Simulation summary

K2GeBr6 (I4/m) by DFT-PBEsol (remark: doubtful) => hole mass (harmonic mean over directions) 1.308 m_e